First-principles data

Co$_2$ZnGa [I4/mmm]
functional: HISS
calculated band gap: 0.00 eV

CO$_2$ [P4$_2$/mnm]
functional: DD-r2SCANH
calculated band gap: 11.78 eV

Sn$_3$Zr$_2$SSe$_9$ [P3m1]
functional: r2SCAN+rVV10
calculated band gap: 0.56 eV

TaW$_2$Pt [Fm$\bar{3}$m]
functional: PBEsol+SOC
calculated band gap: 0.00 eV

Ti$_2$ZnN [P6$_3$/mmc], +2.25% shear deformation between [0001] and [11$\bar{2}$0]
functional: r2SCAN
calculated band gap: 0.00 eV

La18Ir3CoNi2 [P-1]
functional: HSE06
calculated band gap: 0.00 eV

Ru$_5$Ni [Cmmm]
functional: HSEsol
calculated band gap: 0.00 eV

ZrS3 [Cmcm], at 4.5 GPa
functional: r2SCAN+D3(BJ)
calculated band gap: 0.97 eV
measured: ZrS3 (monoclinic, P21/m) at ambient pressure: optical gap 2.17 eV (single crystal, optical transmission)

MgCrF$_5$ [C2/c], UUDD spin arrangement
functional: r2SCANh
calculated band gap: 4.32 eV

HfN [P6$_3$/mmc], uniaxial strain ∥ [0001]: -0.75%
functional: r2SCAN+rVV10
calculated band gap: 0.00 eV
measured: unstrained HfN (Fm-3m): band gap 0 eV (a metal, no gap)

VCo$_3$ [Pm$\bar{3}$m], +1% (111) biaxial strain
functional: PBEsol
calculated band gap: 0.00 eV

Ag$_3$P$_{11}$ [Cm]
functional: HSE06
calculated band gap: 1.50 eV